Simulation summary

harmonic transition-state theory on RPBE//rev-vdW-DF2 gives the elementary step CH2CH(CH2)O* + O* → CH2CH(CH)O* + OH* on Mo(111) a log10 of the forward rate constant in s⁻¹ at 200 °C, per site at unit coverages of 1.3, a log10 of the forward rate constant in s⁻¹ at 300 °C, per site at unit coverages of 3.3, a log10 of the forward rate constant in s⁻¹ at 400 °C, per site at unit coverages of 4.8 and a base-10 logarithm of the per-site reverse rate constant in s⁻¹ at 300 °C and unit coverages of 6.9. harmonic transition-state theory on optB88-vdW//rev-vdW-DF2 gives CH* → C* + H* on C-precovered Rh(111) (4.0 C atoms/nm²) (simulation cell of 1.01 nm² in the surface plane) (remark: the same calculation in rev-vdW-DF2 missed its lab check on clean surfaces' barriers) a decadic logarithm of the forward rate coefficient in s⁻¹ at 200 °C of 0.1, a decadic logarithm of the forward rate coefficient in s⁻¹ at 300 °C of 2.4, a decadic logarithm of the forward rate coefficient in s⁻¹ at 400 °C of 4.1 and a base-10 logarithm of the per-site reverse rate constant in s⁻¹ at 300 °C and unit coverages of 8.4. harmonic transition-state theory on RPBE//rev-vdW-DF2 gives the reaction 2 NH* → NH2* + N* on Mo/N-terminated β-Mo2N(001) (remark: a much lower path may exist) a log10 of the forward rate constant in s⁻¹ at 200 °C, per site at unit coverages of -8.3, a log10 of the forward rate constant in s⁻¹ at 300 °C, per site at unit coverages of -4.6, a log10 of the forward rate constant in s⁻¹ at 400 °C, per site at unit coverages of -2.0 and a base-10 logarithm of the per-site reverse rate constant in s⁻¹ at 300 °C and unit coverages of -3.5. harmonic transition-state theory on RPBE//rev-vdW-DF2 predicts that Ti(CH3)Cl(ads) → TiCl(ads) + CH3(ads) on γ-TiAl(110) with Al termination (remark: may include the slab's own magnetism) has a decadic logarithm of the forward rate coefficient in s⁻¹ at 200 °C of 3.6, a decadic logarithm of the forward rate coefficient in s⁻¹ at 300 °C of 5.3 and a decadic logarithm of the forward rate coefficient in s⁻¹ at 400 °C of 6.6. harmonic transition-state theory on r²SCAN+rVV10//rev-vdW-DF2 gives the reaction MoCl* + H* → Mo* + HCl* on Si-terminated hexagonal MoSi2(10-11) (remark: the same calculation in rev-vdW-DF2 missed its lab check on barriers; the saddle is mainly another motion than the bond's breaking) a log10 of the forward rate constant in s⁻¹ at 200 °C, per site at unit coverages of -14.2, a log10 of the forward rate constant in s⁻¹ at 300 °C, per site at unit coverages of -9.0, a log10 of the forward rate constant in s⁻¹ at 400 °C, per site at unit coverages of -5.4 and a base-10 logarithm of the per-site reverse rate constant in s⁻¹ at 300 °C and unit coverages of 13.1. harmonic transition-state theory on RPBE//rev-vdW-DF2 gives the reaction Ru(CH3C(O)CHC(CH2)O)(acac)(CO)2* → Ru(acac)(CO)2* + CH3C(O)CHC(CH2)O* on Ru(0001) (acac: acetylacetonate) (remark: no saddle, as the path falls straight to the products) a decadic logarithm of the forward rate coefficient in s⁻¹ at 200 °C of 5.7, a decadic logarithm of the forward rate coefficient in s⁻¹ at 300 °C of 6.7, a decadic logarithm of the forward rate coefficient in s⁻¹ at 400 °C of 7.5 and a base-10 logarithm of the per-site reverse rate constant in s⁻¹ at 300 °C and unit coverages of 3.1. harmonic transition-state theory on r²SCAN+rVV10//rev-vdW-DF2 predicts that the reaction Ru(acac)3* → Ru(acac)2* + acac* on Al-terminated RuAl(100) precovered with 1.2 acac per nm² (1.61 nm² cell, acac: acetylacetonate) (remark: the same calculation in rev-vdW-DF2 missed its lab check on clean surfaces' barriers; the path may rise further; only an estimate, as no saddle converged; may be too fast, as any rise to the separated fragments isn't counted) has a decadic logarithm of the forward rate coefficient in s⁻¹ at 200 °C of 11.9, a decadic logarithm of the forward rate coefficient in s⁻¹ at 300 °C of 11.9 and a decadic logarithm of the forward rate coefficient in s⁻¹ at 400 °C of 12.0. harmonic transition-state theory on RPBE//rev-vdW-DF2 predicts that the loss of one H atom from adsorbed PH2 to the Al/Co-terminated CoAl(110) surface, leaving PH* and H* has a decadic logarithm of the forward rate coefficient in s⁻¹ at 200 °C of 10.8, a decadic logarithm of the forward rate coefficient in s⁻¹ at 300 °C of 11.2, a decadic logarithm of the forward rate coefficient in s⁻¹ at 400 °C of 11.5 and a base-10 logarithm of the per-site reverse rate constant in s⁻¹ at 300 °C and unit coverages of 8.3. harmonic transition-state theory on optB88-vdW//rev-vdW-DF2 gives the decomposition CH3I* → CH3* + I* over Si-terminated IrSi(011), indexed with b < a < c (remark: the same calculation in rev-vdW-DF2 missed its lab check on barriers) a decadic logarithm of the forward rate coefficient in s⁻¹ at 200 °C of 6.6, a decadic logarithm of the forward rate coefficient in s⁻¹ at 300 °C of 7.6, a decadic logarithm of the forward rate coefficient in s⁻¹ at 400 °C of 8.3, a base-10 logarithm of the per-site reverse rate constant in s⁻¹ at 300 °C and unit coverages of -6.9 and a common logarithm of the reaction probability per molecule striking the surface from the gas at 300 °C of -2.2. harmonic transition-state theory on rev-vdW-DF2 predicts that CHC(O)O(ads) → CC(O)O(ads) + H(ads) on the Ir(211) surface (remark: this method missed its lab check on barriers; the saddle has no imaginary mode on a rigid slab; the saddle is mainly another motion than the bond's breaking) has a decadic logarithm of the forward rate coefficient in s⁻¹ at 200 °C of 4.7, a decadic logarithm of the forward rate coefficient in s⁻¹ at 300 °C of 6.2, a decadic logarithm of the forward rate coefficient in s⁻¹ at 400 °C of 7.3 and a base-10 logarithm of the per-site reverse rate constant in s⁻¹ at 300 °C and unit coverages of 0.5. harmonic transition-state theory on RPBE//rev-vdW-DF2 gives the reaction Ti(cyclo[CCHCHCHCHCH])(C6H6)* → Ti(C6H6)* + cyclo[CCHCHCHCHCH]* on Si-terminated C54-TiSi2(111) (remark: the saddle has no imaginary mode on a rigid slab) a decadic logarithm of the forward rate coefficient in s⁻¹ at 200 °C of 10.7, a decadic logarithm of the forward rate coefficient in s⁻¹ at 300 °C of 11.0, a decadic logarithm of the forward rate coefficient in s⁻¹ at 400 °C of 11.2 and a base-10 logarithm of the per-site reverse rate constant in s⁻¹ at 300 °C and unit coverages of 0.8. harmonic transition-state theory on r²SCAN+rVV10//rev-vdW-DF2 predicts that the bond scission of adsorbed Al(CH3)2ClI that gives Al(CH3)ClI* and CH3* on the Al-terminated (110) surface of Al3Ta (remark: the same calculation in rev-vdW-DF2 missed its lab check on barriers; the barrier may be too low, as DFT didn't follow the whole path) has a decadic logarithm of the forward rate coefficient in s⁻¹ at 200 °C of 0.8, a decadic logarithm of the forward rate coefficient in s⁻¹ at 300 °C of 2.7, a decadic logarithm of the forward rate coefficient in s⁻¹ at 400 °C of 4.0 and a base-10 logarithm of the per-site reverse rate constant in s⁻¹ at 300 °C and unit coverages of -1.6.